Calculated properties

PtGe2(110) in Pnnm, t_film = 16.9 Å / BEEF-vdW (remark: doubtful: it includes the strain energy of another functional's geometry) / specific surface energy: 0.81 J/m²
YScCu2O4(11-20) in P-3m1, t_film = 6.7 Å / DFT-LDA (remark: doubtful: it includes the strain energy of another functional's geometry) / specific surface energy: 1.06 J/m²